Simulation summary

Formula  Symmetry  System  Theory  Remark  Substitution energy [eV]
Ba2Au3SnSb4  C222  Y substituting for Ba, 1 in 6  PET-OMAD-S (machine-learned potential)  -  0.59
Ni2AgCuIn8  P422  Au substituting for Ni (site 2 of 2), 1 in 4  MACE-MPA-0 (machine-learned potential)  -  -0.08
HfZr3Pd2  P4mm  Zn_Pd (next to 8 Zr), 1 in 8  DFT (PBEsol)  -  0.99
TaReS4  P-1  Br_S (site 3 of 4), 1 in 24  rVV10  -  0.06
CuSbTe  Pnma  Mn_Cu, 1 in 8  DFT (PBEsol)  doubtful: it includes the strain energy of another functional's geometry  0.70
In5Ga3As8  R3  Pb_Ga, 1 in 6  r2SCAN+SOC  doubtful: it includes the strain energy of another functional's geometry  0.85
Rb2PdO2  Cmc21  Ba_Rb (4-fold site), 1 in 12  hybrid DFT (HSE06)  -  -0.68
tetradymite-type Sb2SeTe2  R-3m  Y substituting for Sb, 1 in 14  r2SCAN+D3(BJ)  -  -4.20
SnSi3Ge4  Fmm2  Bi_Sn, 1 in 4  DFT (LDA)  doubtful: it includes the strain energy of another functional's geometry  0.95
SrFe2NAs  Cmcm  Ni substituting for As, 1 in 6  DFT (r2SCAN)  doubtful: the cells may be in different spin or electronic states, so their differences needn't come from the stated change  -2.70
CaRuBN  P4/nmm  C_N, 1 in 8  DFT (r2SCAN)  -  3.50
InAl3B2As6  P1  Hg_B (site 1 of 2), 1 in 4  DFT (r2SCAN)  doubtful: a reported test of magnetic order or of stability may not show what is said of it  -0.75
In2Si2O7  Fd-3m  Pb substituting for In, 1 in 8  hybrid DFT (HSE06)  doubtful: it includes the strain energy of another functional's geometry  3.43
GaAl2PSb2  Cm  Si_P, 1 in 6  DFT (LDA)  doubtful: it includes the strain energy of another functional's geometry  1.72
Mg6PtGa2  P31m  Sn_Mg (13-fold site), 1 in 36  DFT (PBEsol)  doubtful  0.09
Tl2InBiBr6  R3  Te_Br (site 2 of 2), 1 in 18  DFT (r2SCAN)  -  1.74
B4 MgSe  -  Ge_Se, 1 in 24  DFT (PBEsol)  -  4.84
TaSi2  P3112  Sb_Ta, 1 in 9  OFR2  doubtful: it includes the strain energy of another functional's geometry  5.61
Y8Ge5Te  I-4  Sb_Ge (site 1 of 2), 1 in 10  hybrid DFT (HSE06)  -  -0.32
ScRh2Si2  I4/mmm  Pt_Rh, 1 in 10  AM05  doubtful: it includes the strain energy of another functional's geometry  0.14
stannite Ag2ZnSnS4  -  Cu_Ag, 1 in 8  rMS-RPBEl  doubtful: it includes the strain energy of another functional's geometry  -0.13
L21 NbRu2Al  -  Mo_Nb, 1 in 8  OFR2  doubtful: it includes the strain energy of another functional's geometry  1.39
In7NP6  Cm  Si_P (site 3 of 3), 1 in 12  PET-OMat-S (machine-learned potential)  -  1.58
MgZr4Cu  P4/mmm  Au_Mg, 1 in 4  PET-OMat-S (machine-learned potential)  -  -1.15
wurtzite-stannite MgCu2SiS4  -  Re_Cu, 1 in 8  DFT (r2SCAN)  -  4.61
Ca10Bi4O3  I4/mmm  N_O (6-fold site), 1 in 6  DFT (r2SCAN)  doubtful  2.25
Ba3SrNb2O9  P-3m1  Si substituting for O (6-fold site), 1 in 18  MACE-MPA-0+D3(BJ) (machine-learned potential)  -  7.99
BaAuGe  P63/mmc  In_Au, 1 in 8  MACE-MPA-0 (machine-learned potential)  -  0.32
MgBeCd2Te4  P1  P_Te (site 1 of 4), 1 in 16  MACE-MPA-0 (machine-learned potential)  -  0.77
Sc2In3GaN6  P3m1  Ge substituting for In (site 1 of 3), 1 in 9  hybrid DFT (HSE06)  doubtful: it includes the strain energy of another functional's geometry  1.53
W2N3  Cm  Mn substituting for W (site 1 of 3), 1 in 12  DFT (r2SCAN)  -  1.94
Pd3Bi  Pmma  P_Bi (site 2 of 2), 1 in 8  hybrid DFT (HSE06)  -  0.72